Calculated properties

Formula, Space group, System, Functional, Remark, Result
the gas-phase dissociative ionization e⁻ + MnCp(CO)2(NCMe) → MnCp(CO)(NCMe)⁺ + CO + 2 e⁻, -, NCMe: acetonitrile, ωB97M-V//ωB97X-D3(BJ), not checked against measurements; far from the other functionals; a ground state's spin is unsure, 0 K thermochemical threshold energy 6.54 eV
luzonite Ga3AlAs4, P-43m, "interstitial W, an ordered alloy, in the growth that favours it most, with chemical potentials relative to the elements of 0 eV for W", r²SCAN with HSE06 band edges, a lower state may be missing; an unsure finite-size correction; not checked against measurements, formation energy at the VBM for charge state +4 4.51 eV; formation energy at the VBM for charge state +3 3.58 eV
monoclinic HfO2, -, "Li in an interstitial position paired with a La atom occupying a Hf lattice site (Li_i–La_Hf), charge 0, atom: Li with 4 O at 1.82 to 1.99 Å and 4 Hf at 2.50 to 2.82 Å, part of the defect", r²SCAN, -, net Bader charge on Li in the ground state 0.82 e
a Si dangling bond (backed by three C) near the interface of nitrided SiO2 on the polar faces of 4H-SiC, -, "0.7 Å into the 4H-SiC from interface 1, the Si face, (0001), of 4H-SiC against nitrided SiO2, total charge 0, reaction: Si• + HCl → Si-Cl + H", HISS, one path at one site in one model; not checked against measurements, "initial-state energy relative to the isolated neutral dangling bond and gas-phase HCl 0.96 eV; TS energy referenced to the separated reactants, neutral dangling bond and gas-phase HCl 1.21 eV; energy of the reaction-path end point relative to the neutral dangling bond and HCl at infinite separation 0.44 eV; reaction energy ΔE_r with non-interacting reactants and non-interacting products 0.26 eV"
reaction Ir(cyclo[CCHCHCHCH])* → Ir* + cyclo[CCHCHCHCH]* on Si-terminated IrSi(011) (axes b < a < c) precovered with 15.3 Si per nm², -, 1.57 nm² cell, r²SCAN+rVV10//rev-vdW-DF2, the same calculation in rev-vdW-DF2 missed its lab check on clean surfaces' barriers; the surface itself rearranges; an adsorbed state may be short-lived; the saddle has no imaginary mode on a rigid slab; the layer is metastable, reverse activation barrier from the separately adsorbed products 1.54 eV
InAl7N8, Cm, "Au on In's site, an ordered alloy, with the pure elements as reservoirs", HSE, not checked against measurements, formation energy with the Fermi level at midgap 4.80 eV; stable charge state q at midgap E_F -1 e; formation energy at the VBM for charge state +1 3.83 eV; formation energy at the VBM for charge state 0 5.07 eV; formation energy at the VBM for charge state -1 7.07 eV; formation energy at the VBM for charge state -2 9.75 eV
clean Cu(100) surface after uptake of 7.9 S atoms/nm², -, 1.01 nm² cell, r²SCAN+rVV10, -, "mean QTAIM (Bader) atomic charge in the starting surface, surface Cu subsequently bonded to 2 added S -0.02 e; mean Bader charge of surface Cu bonded to 2 added S, after modification 0.28 e; average initial length of the Cu–Cu back bonds left unbroken by the modification, for surface Cu atoms that bond to 2 added S 2.499 angstrom; mean Cu–Cu back-bond length after modification, intact back bonds of surface Cu bonded to 2 added S 2.529 angstrom"
amorphous Ga-Zn-O with Ga:Zn = 1:2, -, "O atom (neighbours Ga at 1.88 Å (which has 4 O), Zn at 1.90 Å (3 O), Zn at 1.94 Å (4 O), Zn at 2.31 Å (5 O); 2.48 Å from the defect) at an O vacancy holding one H (charge +1; as H on metal; the missing O was bonded to 1 Ga and 2 Zn; nearest metals Ga at 1.7 Å, Zn at 2.0 Å, Zn at 2.1 Å, Ga at 3.0 Å and Zn at 3.4 Å)", HSE06 on r²SCAN geometries, such values missed their lab check; a learned potential made the glass, NQCC C_Q for ¹⁷O 3.34 MHz; electric-field-gradient (EFG) asymmetry η 0.40